Within MACE-MPA-0 (machine-learned potential), trigonal CaLaAg₂Pb₂ (P-3m1, No. 164) is found to have a ΔH_f of -0.44 eV atom⁻¹.

Within HSE06, Ti6IrBi (Pm-3) is found to have a ΔH_f of -0.40 eV atom⁻¹.

Sc5Co4Pb (P4/mmm) was studied in SevenNet-l3i5 (machine-learned potential), where its ΔH_f equals -0.39 eV atom⁻¹.

Within r²SCAN, orthorhombic NbCoGe (Pnma, No. 62) is found to have a ΔH_f of -0.44 eV atom⁻¹.

Within PET-OMat-S (machine-learned potential), PdAu6 (R-3m) is found to have a ΔH_f of -0.04 eV atom⁻¹.

NbRhAl5 (P4/mmm) was studied in r²SCAN, where its ΔH_f equals -0.55 eV atom⁻¹.

Within PET-OMat-S (machine-learned potential), tetragonal MoNi₈ (I4/mmm, No. 139) is found to have a ΔH_f of -0.05 eV atom⁻¹.

tetragonal Sc₃HfZn₄ (P4/mmm, No. 123) was studied in optPBE-vdW, where its ΔH_f equals -0.34 eV atom⁻¹.

Within PBEsol, orthorhombic perovskite BaTiO₃ is found to have a ΔH_f of -3.23 eV atom⁻¹. Measurements on BaTiO3 (P4mm) find a formation enthalpy of -1659.8 kJ/mol (298 K).

trigonal In₂Al₆N₅As₃ (P3m1, No. 156) was studied in PET-OMAD-S (machine-learned potential), where its ΔH_f equals -0.57 eV atom⁻¹.

Within OFR2, triclinic As₂SnTeSe₄ (P1, No. 1) (remark: doubtful: it includes the strain energy of another functional's geometry) is found to have a ΔH_f of -0.10 eV atom⁻¹.

Within PBEsol, monoclinic Ca₂ZrPbO₆ (P2₁/c, No. 14) is found to have a ΔH_f of -2.61 eV atom⁻¹.

cubic Rb₂TaBr₆ (Fm-3m, No. 225) was studied in LDA, where its ΔH_f equals -1.60 eV atom⁻¹.

Within MACE-MPA-0 (machine-learned potential), orthorhombic AgCNSe (Pnnm, No. 58) is found to have a ΔH_f of 0.23 eV atom⁻¹.

monoclinic Ni₃Ag₂Al (C2/m, No. 12) was studied in PET-OMat-S (machine-learned potential) (remark: doubtful), where its ΔH_f equals -0.04 eV atom⁻¹.

Within BLYP, tetragonal SrAu₅Zn (I-4m2, No. 119) is found to have a ΔH_f of -0.52 eV atom⁻¹.

Within r²SCAN, Rh6FeCuGa8 (I4/mmm) (remark: doubtful: it includes the strain energy of another functional's geometry) is found to have a ΔH_f of -0.54 eV atom⁻¹.

Within HSE06, tetragonal Nb₂MnAu₉ (P4/mmm, No. 123) (remark: doubtful) is found to have a ΔH_f of 0.05 eV atom⁻¹.

Within PBEsol, cubic SrZrIrAl (F-43m, No. 216) is found to have a ΔH_f of -0.21 eV atom⁻¹.

Within r²SCAN, cubic Ru₃GaC (Pm-3m, No. 221) is found to have a ΔH_f of 0.05 eV atom⁻¹.

Within RPA@r2SCAN, rhombohedral MgSc₂SnO₆ (R3, No. 146) (remark: doubtful: it includes the strain energy of another functional's geometry) is found to have a ΔH_f of -3.09 eV atom⁻¹.

tetragonal La₂FeIr₄Ge₃ (P-4m2, No. 115) was studied in r²SCAN (remark: not the ground state), where its ΔH_f equals -0.77 eV atom⁻¹.

Within RPA@r2SCAN, V3In (P63/mmc) is found to have a ΔH_f of 0.08 eV atom⁻¹.

tetragonal Ca₂LiIn₃Al₄ (P-4m2, No. 115) was studied in r2SCAN+rVV10, where its ΔH_f equals -0.26 eV atom⁻¹.